First-principles data

Formula & Symmetry & Case & Method & D(E) averaged from about 0.4 eV below to about 0.4 eV above E$_{F}$ [states/eV per atom] \\
\hline
La6Rh2CoAu & R3 & Pd substituting for Rh (next to 1 Au and 6 La), 1 in 8 & r2SCAN & 0.829 \\
Ga$_{2}$AgLa$_{8}$ & C2/m, no. 12 & - & HSE06 & 0.838 \\